Calculated properties

orthorhombic TiHfV4O10 (Amm2), neutral Vac(O) (next to 2 Ti and 2 V), supercell of 48 atoms
functional: WC
net spin moment of the cell: 24 μB
largest spin moment on one atom: 1.830 μB

SrTiSi2O7 (Cmcm), Sb substituting for Si, 1 in 8
functional: PBEsol
net spin moment of the cell: 1 μB
largest spin moment on one atom: 0.168 μB

tetragonal Pt5MnP (P4/mmm), Au(Pt) (11-fold site), 1 out of 20
functional: r²SCAN
remark: doubtful
net spin moment of the cell: 19.11 μB

monoclinic Ru2NaKO6 (C2/c), Li(Na), doped with 25% lithium
functional: r²SCAN
remark: not the ground state
net spin moment of the cell: 8 μB
largest spin moment on one atom: 0.482 μB

W3MoSe3Te5 (P3m1), V substituting for W (next to 6 Se), 1 in 9
functional: SOGGA11
remark: doubtful
net spin moment of the cell: 0.156 μB
largest spin moment on one atom: 0.073 μB

X1-lanthanum oxyorthosilicate, Ba(La) (7-fold site), 1 out of 8
functional: AM05
net spin moment of the cell: 1 μB
largest spin moment on one atom: 0.548 μB

Sb2Se2Te (R-3m), Ni substituting for Sb, 1 in 26
functional: rVV10
remark: doubtful: the moment doesn't fit the electron count, so bands are partly filled on this k-mesh
net spin moment of the cell: 1.25 μB
largest spin moment on one atom: 0.770 μB

trigonal Al4GaIn3N8 (P3m1), neutral V(N) (site 4 of 8), supercell of 48 atoms
functional: PBEsol
net spin moment of the cell: 0.994 μB
largest spin moment on one atom: 0.058 μB